Mg<sub>4</sub>Sn<sub>3</sub>SiN<sub>8</sub> [P3m1]
functional: HSE06+D3(BJ)-ATM
remark: doubtful: it includes the strain energy of another functional's geometry
mixing energy relative to MgSiN<sub>2</sub> and MgSnN<sub>2</sub> in the P3m1 structure: -7.030 meV atom⁻¹